DFT results

YMnC2 (Cmcm) (spins up-down-up-down) was studied in HSEsol (remark: doubtful: it includes the strain energy of another functional's geometry), where its energy relative to the parallel start equals 150.0 meV per Mn atom.
LaMnGe (Pmmn) (spins 90° spiral) was studied in LDA (remark: doubtful: it includes the strain energy of another functional's geometry), where its energy relative to the parallel start equals 30.97 meV per Mn atom.
TaMnIr2 (P4/mmm) (spins 120° spiral) was studied in PBEsol (remark: doubtful), where its energy relative to the parallel start equals 34.58 meV per Mn atom.
MnSnSe4 (P2/m) (spins up-down-up-down) was studied in HSE06 (remark: doubtful), where its energy relative to the parallel start equals 88.94 meV per Mn atom.
Within LDA, CdMnOS (Pmmn) (spiral magnetic structure, 90° turn angle) (remark: doubtful) is found to have an energy relative to the parallel start of 7.526 meV per Mn atom.
MnCu4In (F-43m) (noncollinear tetrahedral spin configuration) was studied in LDA (remark: doubtful), where its energy relative to the parallel start equals 62.86 meV per Mn atom.
Within AM05, Hf2Mn3Ir (R-3m) (spins up-up-down) (remark: doubtful: it includes the strain energy of another functional's geometry) is found to have an energy relative to the parallel start of -21.36 meV per Mn atom.
ScMnAsO (P4/nmm) (spins up-up-down-down) was studied in SCAN+rVV10 (remark: doubtful: it includes the strain energy of another functional's geometry), where its energy relative to the parallel start equals -166.7 meV per Mn atom.